Calculated properties

[r2SCAN on r2SCAN+rVV10 geometries] Si(100)-(2×1), with one H on each dimer atom, surface Si atom (bonded to 3 Si, and to Cu of the adsorbate; 0.1 Å below the adsorbate-free surface's top heavy atom) beside the adsorbed product of the step Si-H* + Cu(dmap)2 → Si-Cu(dmap)* + Hdmap (dmap = 1-dimethylamino-2-propoxo), coverage 0.85 per nm² (remark: the product may have lower forms): atoms-in-molecules (AIM) charge on Si in the ground state = 0.01 e, Si Bader charge (core-hole state, incl. hole charge) = -1.14 e, spin magnetic moment localised on the silicon site in the ground state (GS) = 0.14 μ_B, local spin moment of Si in the presence of the core hole = 0.10 μ_B